Simulation summary

Task: estimate the transition-state theory on ωB97M-V//r2SCAN+rVV10 result for the reaction SiMe3(NMe2) → SiMe3* + NMe2* (opening one of the surface's Si-O bonds; SiMe3(NMe2) = (dimethylamino)trimethylsilane) on a-SiO₂ with a Si-CH₃ coverage of 4.1 nm⁻² (surface cell area 1.45 nm², p = 10 Pa) (remark: r2SCAN+rVV10 missed its lab check on sticking probabilities; a higher saddle may lie on the way; an unconfirmed saddle; may include the release of crowding strain; one patch of a glass that a learned potential made; the slab may have a lower form; with estimated vibrations).
Answer: Arrhenius activation energy of the reaction from the adsorbed state (250 °C) 1.49 eV, log10 of the rate constant of the reaction from the adsorbed state in s⁻¹ (250 °C) -3.4, log10 of the reverse rate constant in s⁻¹ (250 °C) 12.2 and log10 of the forward rate per site in s⁻¹, ignoring the reverse reaction (250 °C) -10.7